Computed values

| formula | space group | system | theory | remark | result |
|---|---|---|---|---|---|
| α-cristobalite SiO2(101) with 4.9 Q³ silanols/nm² | - | N atom (in H2MgN; bonded to 2 H and Mg) of the adsorbed product of the step O-Mg(C5H5)* + NH3 → O-Mg(NH2)* + CpH (earlier: MgCp2 binds at O-H and loses Cp as CpH), adsorbed at an areal density of 0.61/nm² | PBEsol ΔSCF on r2SCAN+rVV10 geometries | not checked against measurements; the product may have lower forms | core-level N 1s binding-energy shift (relative to N bonded to 3 H in gaseous NH3) -3.08 eV |
| beta-N4Si3 | P63/m, no. 176 | defect pair of Ti on the Si site and interstitial H, charge +1, atom: N with 1 H at 1.07 Å, 2 Si at 1.78 to 1.79 Å and 1 Ti at 2.00 Å, 1.1 Å from the defect | r2SCAN ΔSCF | such values missed their lab check | core-level N 1s binding-energy shift (relative to the same site in the perfect crystal) 1.60 eV; core-level N 1s binding-energy shift (relative to the mean over N's sites in the perfect crystal) 1.30 eV; initial-state part of the N 1s shift (relative to the same site in the perfect crystal) 1.70 eV; final-state (screening) part of the N 1s shift (relative to the same site in the perfect crystal) -0.10 eV |